Simulation summary

Task: estimate the DFT-r2SCAN result for tetragonal Sr2Au7Ga (P-4m2).
Answer: density of states at the Fermi level with spin-orbit coupling 0.40 per eV per atom

Q: What does DFT-r2SCAN give for monoclinic PdPt5Cu6 (P2/m)?
A: The density of states at the Fermi level with spin-orbit coupling is 0.72 per eV per atom.

Q: What does DFT-r2SCAN give for tetragonal La2Ir4BiSb3 (P-4m2)?
A: The density of states at the Fermi level with spin-orbit coupling is 0.60 per eV per atom.

Q: What does r2SCAN+U give for tetragonal FrFe2F6 (I4_1/amd)?
A: The density of states at the Fermi level with spin-orbit coupling is 0.35 per eV per atom.

Task: estimate the DFT-r2SCAN result for tetragonal Y2FePt3Ge4 (P-4m2).
Answer: density of states at the Fermi level with spin-orbit coupling 0.44 per eV per atom

Task: estimate the r2SCAN+rVV10 result for tetragonal Ba2Au3InBi4 (P-4m2).
Answer: density of states at the Fermi level with spin-orbit coupling 0.25 per eV per atom

Task: estimate the DFT-r2SCAN result for tetragonal La2CoPtN (P4/mmm).
Answer: density of states at the Fermi level with spin-orbit coupling 0.34 per eV per atom and atomization energy per atom with SOC 5.42 eV atom⁻¹

Task: estimate the DFT-r2SCAN result for orthorhombic CoRh2Pt6 (Fmmm).
Answer: density of states at the Fermi level with spin-orbit coupling 0.96 per eV per atom and atomization energy per atom with SOC 5.19 eV atom⁻¹

Q: What does DFT-r2SCAN give for orthorhombic Au6Zn5 (Immm)?
A: The density of states at the Fermi level with spin-orbit coupling is 0.28 per eV per atom.

Q: What does DFT-r2SCAN give for Mg3Ir2In2 (R-3m)?
A: The density of states at the Fermi level with spin-orbit coupling is 0.43 per eV per atom.

Task: estimate the r2SCAN+rVV10 result for monoclinic Y6GeTe5 (C2/m).
Answer: density of states at the Fermi level with spin-orbit coupling 0.45 per eV per atom

Task: estimate the r2SCAN+rVV10 result for CsK2CeI8 (P2/m).
Answer: density of states at the Fermi level with spin-orbit coupling 0.31 per eV per atom

Task: estimate the DFT-r2SCAN result for orthorhombic BaIrSn2 (Cmcm).
Answer: density of states at the Fermi level with spin-orbit coupling 0.45 per eV per atom

Task: estimate the DFT-r2SCAN result for tetragonal TaMnNi2 (P4/mmm).
Answer: density of states at the Fermi level with spin-orbit coupling 0.41 per eV per atom and atomization energy per atom with SOC 5.16 eV atom⁻¹

Task: estimate the DFT-r2SCAN result for orthorhombic HfNbCr (Imma).
Answer: density of states at the Fermi level with spin-orbit coupling 0.84 per eV per atom and atomization energy per atom with SOC 5.21 eV atom⁻¹

Task: estimate the DFT-r2SCAN result for orthorhombic YNi6Sn6 (Immm).
Answer: density of states at the Fermi level with spin-orbit coupling 0.38 per eV per atom

Q: What does DFT-r2SCAN give for monoclinic Sr2Au2In3 (C2/m)?
A: The density of states at the Fermi level with spin-orbit coupling is 0.53 per eV per atom.

Task: estimate the DFT-r2SCAN result for triclinic Pd4GaSn2 (P1).
Answer: density of states at the Fermi level with spin-orbit coupling 0.29 per eV per atom

Q: What does DFT-r2SCAN give for monoclinic Ti4PdBi (C2/m)?
A: The density of states at the Fermi level with spin-orbit coupling is 0.88 per eV per atom.

Q: What does DFT-r2SCAN give for Y5Co2Sb (Fmmm)?
A: The density of states at the Fermi level with spin-orbit coupling is 0.51 per eV per atom.

Q: What does DFT-r2SCAN give for orthorhombic La2PdPtAl2 (Pmc2_1)?
A: The density of states at the Fermi level with spin-orbit coupling is 0.39 per eV per atom.

Task: estimate the DFT-r2SCAN result for orthorhombic Sr3La3Au4 (Amm2).
Answer: density of states at the Fermi level with spin-orbit coupling 0.79 per eV per atom

Task: estimate the DFT-r2SCAN result for AcRuAsH (P4/nmm).
Answer: density of states at the Fermi level with spin-orbit coupling 0.44 per eV per atom

Task: estimate the DFT-r2SCAN result for tetragonal Hf2Pt3Zn (P4mm).
Answer: density of states at the Fermi level with spin-orbit coupling 0.30 per eV per atom and atomization energy per atom with SOC 5.85 eV atom⁻¹